First-principles data

According to HSE06 hybrid DFT, tetragonal La₃MgN [P4/mmm, no. 123] (remark: doubtful: it includes the strain energy of another functional's geometry) has a formation energy of -0.60 eV/atom.